Calculated properties

A Si atom (bonded to 1 H at 1.49 Å, 2 Si at 2.35 to 2.36 Å and 1 Ge at 2.40 Å; bonded to the added H; 1.5 Å into the Si0.75Ge0.25 from the Si0.75Ge0.25/SiO2 interface at the channel's upper face) at a Si vacancy with added H (charge 0; spin moment 1 μB; 2.7 Å into the Si0.75Ge0.25 from the Si0.75Ge0.25/SiO2 interface at the channel's upper face) in a stack of HfO2/SiO2/Si0.75Ge0.25(001) (channel strained to Si) was studied in PBEsol ΔSCF on HSE06 geometries (remark: atoms' shifts narrowly missed their lab check; one small model of the interface; the alloy is an ordered stand-in; the mean of any spin-split line; the frozen core made Si's shifts 12% too large in test molecules), where its ΔBE(Si 2p) vs. the interior average of defect-free Si0.75Ge0.25 equals -0.18 eV.
The band of the Si-C stretch of CH2 bonded to C and Si (2 modes per cell) at the reacting site after the step N-H* + Si(nPr)Cl3 → N-Si(nPr)Cl2* + HCl on NH2/NH-terminated β-Si3N4(0001) (6.0 NH2 nm⁻², 6.0 NH nm⁻²) (in-plane cell area of 1.5 nm²) was studied in rev-vdW-DF2 (remark: such values missed their lab check in r2SCAN+rVV10; the product may have lower forms), where its ω_harm (intensity-weighted mean) equals 731 cm⁻¹.
B at a vacancy trap on the Pt sublattice of platinum dialuminide (Fm-3m) was studied in r2SCAN meta-GGA (remark: not checked against measurements; the lowest interstitial has a host atom off its site, which may take a high barrier to reach; in the undisturbed crystal it would dissolve less, bind to vacancies much more strongly and perhaps move faster), where its base-10 logarithm of the number of vacancies per host atom needed to bind half of the boron atoms at 100 °C equals -35.0, its base-10 logarithm of the number of vacancies per host atom needed to bind half of the boron atoms at 400 °C equals -19.3 and its base-10 logarithm of the number of vacancies per host atom needed to bind half of the boron atoms at 800 °C equals -12.0.
the reaction SiF3CH3* → SiF2CH3* + F* on Si-terminated ZrSi2(021) (axes c < a < b) was studied in harmonic transition-state theory on r2SCAN+rVV10//rev-vdW-DF2 (remark: the same calculation in rev-vdW-DF2 missed its lab check on barriers; DFT didn't follow the whole path), where its log10 of the forward rate constant in s⁻¹ at 200 °C equals 7.1, its log10 of the forward rate constant in s⁻¹ at 300 °C equals 7.9, its log10 of the forward rate constant in s⁻¹ at 400 °C equals 8.4, its log10 of the reverse rate constant in s⁻¹ at 300 °C, per site at unit coverages equals 1.8 and its log10 of the probability of reaction per surface impingement from the gas at 300 °C equals -5.1.
Within transition-state theory on HSE06-D3(BJ)//r2SCAN+rVV10, the reaction O-Fe(iPr-amd)* + NH3 → O-Fe(NH2)* + HiPr-amd (co-reactant's ligand exchange; following O-H* + Fe(iPr-amd)2 → O-Fe(iPr-amd)* + HiPr-amd; the grafted Fe is bonded to one O and one OH of the surface; iPr-amd = N,N'-diisopropylacetamidinato) on α-cristobalite SiO2(101) with 4.9 single silanols per nm² (1.63 nm² cell) (remark: r2SCAN+rVV10 missed its lab check on barriers; the products lie above the transition state) is found to have a log10 of the reaction rate per free site in s⁻¹ from the gas at 1 Torr and 200 °C of 3.2, a log10 of the reaction rate per free site in s⁻¹ from the gas at 1 Torr and 300 °C of 3.0, a log10 of the reaction rate per free site in s⁻¹ from the gas at 1 Torr and 400 °C of 2.9, a base-10 logarithm of the rate constant (s⁻¹) at 100 °C, with the adsorbed state as the initial state of 2.3, a base-10 logarithm of the rate constant (s⁻¹) at 200 °C, with the adsorbed state as the initial state of 4.4 and a base-10 logarithm of the rate constant (s⁻¹) at 300 °C, with the adsorbed state as the initial state of 5.7.
Within ωB97X-D3(BJ), the gas-phase protolysis Ti(CH3)Cl3 + N2H4 → Ti(NH2NH)(CH3)Cl2 + HCl is found to have an entropy of reaction at 298 K and 1 bar of -9.3 J/(mol K) and a ZPE contribution to the enthalpy of reaction of -12.2 kJ/mol.
(001) cleavage with Mn replacing Mo atoms at the fracture plane in molybdenum disilicide (I4/mmm) (C11b structure, 2.44 Mn per nm² or 1 per 4 primitive cells of the plane, charge-neutral cell, cleaved between atomic planes 1.33 Å apart, Si-terminated on both sides) was studied in RPBE on rescaled r2SCAN geometries (remark: not checked against measurements; may be of another magnetic state), where its relaxed ΔW_sep per Mn atom (bulk-to-surface E_seg, negative if embrittling) equals -0.49 eV, its relative change in relaxed cleavage energy compared with the pristine crystal equals -4.4 % and its relaxed work of separation W_sep (both surfaces combined) equals 4.16 J/m^2.
Within LC-ωPBE-D3(BJ)/SMD//B3LYP-D4, the wet-chemical step in which aqueous HF2⁻ breaks the Si-Cl bond on post-halogen-etch silicon (modeled as the cluster Si(SiH3)3-Cl) (no further explicit waters, etchant at 1 mol/L, associative path) (remark: this method missed its lab check; no saddle was found, so a constrained structure stands in for it; in ωB97M-V/SMD it lies below a neighboring minimum, so is no barrier from that side; with so few waters the separated reactants lie too high, so the etchant seems too reactive) is found to have a ΔG‡(TS1) vs. separated reactants (Si–F formation + H transfer, 25 °C) of 30.0 kJ/mol.
the exit-channel complex of the protolysis GeCl2(NH2)2(g) + NH3(g) → GeCl(NH2)3(g) + HCl(g) (multiplicity = 1) was studied in PW6B95-D3(BJ)//ωB97X-D3(BJ) (remark: not checked against measurements), where its H_rel (298 K, separated reactants as zero) equals 27.4 kJ/mol.
the gas-phase dissociation IrCp(NH3) → IrCp + NH3 was studied in CCSD(T)//ωB97X-D3(BJ) (remark: not checked against measurements), where its bond dissociation energy at 0 K equals 1.64 eV.
Within rev-vdW-DF2, subsurface interstitial N under the stepped Ru(10-15) surface (the most weakly bound atom of an adsorbed layer of 9.9 N atoms/nm² (10 per cell), with the others left on the surface, most stable site 2.15 to 4.3 Å deep) (remark: this method missed its lab check on pure metals; reference state: metastable, as a structure with two adatoms bonded lies lower) is found to have an energy with respect to surface-adsorbed N of 0.99 eV.
one incorporated water molecule, molecular or as an OH pair, in amorphous In-Ga-O with atomic ratio In:Ga = 2:1 (Fermi level at E_C, referenced to water vapour) was studied in HSE06 (relaxed in HSE06) (remark: a learned potential made the glass; not checked against measurements, and a related check on crystals missed; without dispersion), where its site-to-site scatter (1σ) of the formation energy next to voids, q = 0, two hydroxyls equals 0.39 eV.